With HSE12s, we obtain for Si substituting for O (site 1 of 3) in Ta2O5 (Pmmn) (10% Si) a computed widest gap in the density of states around E$_F$ of 0.649 eV and a computed energy separation between the highest filled and lowest empty states of 0.000 eV. Measurements on Ta2O5 (phase not stated) find a band gap of 4.0 eV (n-type). Calculations on SrCaPI (R3m) with DFT-PBEsol yield a computed widest gap in the density of states around E$_F$ of 1.458 eV and a computed energy separation between the highest filled and lowest empty states of 1.458 eV. Calculations on Se$_{Cl}$ (site 2 of 3) in RbCl$_3$ (P-1, triclinic) (1 out of 18) with PBE0-1/3 yield a computed widest gap in the density of states around E$_F$ of 3.222 eV, a computed energy separation between the highest filled and lowest empty states of 3.222 eV, a cell spin magnetic moment of 1 Bohr magnetons and a largest local spin magnetic moment μ$_{spin}$ of 0.491 Bohr magnetons. With DFT-HSE06, we obtain for S$_{O}$ (next to 1 P) in serrabrancaite (H$_2$MnPO$_5$) (1 out of 20) (remark: not the ground state) a computed widest gap in the density of states around E$_F$ of 2.435 eV, a computed energy separation between the highest filled and lowest empty states of 2.435 eV, a cell spin magnetic moment of 16 Bohr magnetons and a largest local spin magnetic moment μ$_{spin}$ of 3.581 Bohr magnetons. Calculations on Au$_{Ga}$ (site 1 of 3) in Ga$_7$Te$_{10}$ (R32, rhombohedral) (1 out of 14) with HSE06+SOC yield a computed widest gap in the density of states around E$_F$ of 0.981 eV and a largest local spin magnetic moment μ$_{spin}$ of 0.000 Bohr magnetons. With DFT-HSE06, we obtain for CaMn$_2$SnO$_6$ (R3, rhombohedral) (remark: doubtful) a computed widest gap in the density of states around E$_F$ of 2.118 eV. With DFT-PBEsol, we obtain for IrBiTe (P213) (remark: doubtful: the k-points may have missed a band edge, or a crossing of bands) a computed widest gap in the density of states around E$_F$ of 0.597 eV and a computed energy separation between the highest filled and lowest empty states of 0.597 eV. With DSH, we obtain for Sn$_4$S$_3$Se$_5$ (P3m1, trigonal) a computed widest gap in the density of states around E$_F$ of 1.641 eV and a computed energy separation between the highest filled and lowest empty states of 1.641 eV.